Task: estimate the RPBE ΔSCF on r²SCAN+rVV10 geometries result for a surface Ti atom (bonded to 7 Si, and to O of the adsorbate; 0.1 Å below the adsorbate-free surface's top heavy atom) beside reacted O3 (split into 3 × O (on Si and Ti)) on bare C54-TiSi2(001) (coverage 0.64 per nm²) (remark: its lab check passed, but had no case like this; the thin slab distorts; the surface is metastable, as it has a lower form; other products may be lower).
Answer: core-level Ti 2p3/2 binding-energy shift (relative to the substrate's own line) 0.36 eV

Q: What does PBEsol ΔSCF on r²SCAN+rVV10 geometries give for a surface Ti atom (bonded to 5 N, and to 2 C of the adsorbate; 0.3 Å above the adsorbate-free surface's top heavy atom) beside intact adsorbed tricarbonyl(2,3-dimethylbutadiene)ruthenium on clean TiN(100) surface (adsorbed at a surface density of 0.86 × 10¹⁴ per cm²) (remark: its lab check passed, but had no case like this)?
A: The core-level Ti 2p3/2 binding-energy shift (relative to the substrate's own line) is 0.12 eV.